{"formula": "Sr2SnSe4", "sg": "Ama2", "xc": "an optimally tuned hybrid (PBE-based)", "tuned short-range exact-exchange mixing parameter [%]": 34.8, "spatial spread of the Wannier orbital on which the hybrid functional is tuned [Å²]": 2.43}